We ran DFT-PBEsol on Ca2Sc2AlSe6 in C2/m and found that its formation energy is -1.61 eV per atom.